crystal, space group, case, method, IP [eV]
monoclinic Ca₂NbN₃, No. 15, "(001) facet, 10.5 Å film", HSE06 hybrid DFT, 4.1
tetragonal Ra₂MgF₆, No. 139, "(100) facet, 6.1 Å film", SOGGA, 7.4
NaBa2RuO6, Fm-3m, "(110) surface, 5.8 Å film", r2SCAN meta-GGA, 4.6
Hf₂SnS₅Se, -, nanosheet, GGA-PBEsol, 6.2
monoclinic K₂PbSSe, No. 11, "(010) facet, 4.3 Å film", optB88-vdW, 3.8
monoclinic Hf₂Zr₂S₇Se, No. 8, "nanosheet, 1 layer", DFT-LDA, 6.4
monoclinic W₂MoS₆, No. 8, "nanosheet, 1 layer", r²SCAN+D3(BJ), 6.0
tetragonal Ba₄PBiO, No. 107, "(100) facet, 10.2 Å film", HSE06 hybrid DFT, 2.2